Simulation summary

1. 1.5% biaxially compressed SiO2/Si(001), Si dangling bond (backed by two Si and one O) (charge 0; spin moment 1 μB; 0.8 Å into the Si from the interface; nearest its centre are Si at 0.0 Å, O at 1.6 Å and Si at 2.3 Å) in a stack: PBEsol on HSE06 geometries (remark: atoms' shifts narrowly missed their lab check; one small model of the interface) change in initial-state Si 2p binding energy caused by the defect at one atom 0.0 Å from its centre 0.34 eV, change in initial-state O 1s binding energy caused by the defect at one atom 1.6 Å from its centre 0.22 eV, defect-induced Si 2p core-level binding energy shift (initial-state approximation, single atom at 2.3 Å from the defect centre, lower-valued of 2 groups there) -0.01 eV, defect-induced ΔE_B(Si 2p) (initial state, one atom 2.3 Å from the defect center, higher of 2 distinct values there) 0.16 eV, change in initial-state O 1s binding energy caused by the defect at one atom 3.0 Å from its centre 0.10 eV, change in initial-state Si 2p binding energy caused by the defect at one atom 3.2 Å from its centre 0.08 eV